Computed values

Crystal	Symmetry	Case	Functional	Remark	Atomic volume [Å³/atom]
rhombohedral ScGeSbSe4	R3m, No. 160	+0.8% biaxial strain in the (0001) plane	LDA	-	23.5
hexagonal KLuO2	P6_3/mmc, No. 194	at 20 GPa	AM05	-	12.9
monoclinic RuBi2	C2/m, No. 12	-	r²SCAN	-	26.0
orthorhombic Co2InAg3Au4	Amm2, No. 38	-	SevenNet-l3i5 (machine-learned potential)	not the ground state	17.1
Nb6CoRh	Pm-3	-	r²SCAN	-	16.6
tetragonal CoPtNi2Si4	I4mm, No. 107	+1.2% biaxial strain in the (001) plane	HISS	-	11.8
SrTaSb2	R-3m	-	GGA-PBEsol	-	27.0
rhombohedral CaZnCdWO6	R3, No. 146	-	GGA-PBEsol	-	12.5
orthorhombic VGe2	Fddd, No. 70	-	OFR2	-	14.4
tetragonal MgLa2Cu3Al4	P-4m2, No. 115	-1.2% biaxial strain in the (100) plane	GGA-PBEsol	-	19.2
rhombohedral LaInS2	R-3m, No. 166	-	SCAN+rVV10	-	28.5
orthorhombic Ti4MoGeSi2	Imm2, No. 44	+2.4% biaxial strain in the (001) plane	GGA-PBEsol	-	15.0